First-principles data

formula, space group, system, theory, remark, result
WCrNi, Imma, +2% biaxial strain in the (010) plane, r2SCAN, -, density of electronic states g(E) within roughly 0.2 eV on either side of the Fermi level 1.117 states/eV per atom; half-trace of the in-plane stress tensor (compression negative) 7.529 GPa
Co4Ta2Si3Ge, Amm2, -, PBEsol, -, density of electronic states g(E) within roughly 0.2 eV on either side of the Fermi level 0.503 states/eV per atom
Ba2AlP2, Cmc21, on the lattice of Ba2InP2, rMS-RPBEl, doubtful, density of electronic states g(E) within roughly 0.2 eV on either side of the Fermi level 0.308 states/eV per atom
C15 TaCo2, "Fd-3m, cubic", -, LAK, -, density of electronic states g(E) within roughly 0.2 eV on either side of the Fermi level 0.920 states/eV per atom; spin polarization P close to the Fermi level -25.12 %; largest single-site spin moment (m_max) 1.681 μB
Zr2IrRu3, R-3m, -, HSEsol, "doubtful: the average over energy may be far from the value at the Fermi level itself, and can even change the other way", density of electronic states g(E) within roughly 0.2 eV on either side of the Fermi level 0.605 states/eV per atom
Mn1 V2, "I4/mmm, tetragonal", -, LDA (VWN), -, density of electronic states g(E) within roughly 0.2 eV on either side of the Fermi level 0.497 states/eV per atom; average Fermi velocity 5.081 10⁵ m/s
Al1 Nb3, "Immm, orthorhombic", keeping the AlW3 lattice, LDA, -, density of electronic states g(E) within roughly 0.2 eV on either side of the Fermi level 1.010 states/eV per atom; average Fermi velocity 3.426 10⁵ m/s
Al1 Pt1 Zr1, "P-62m, hexagonal", -, MS-B86bl, "doubtful: the average over energy may be far from the value at the Fermi level itself, and can even change the other way", density of electronic states g(E) within roughly 0.2 eV on either side of the Fermi level 0.641 states/eV per atom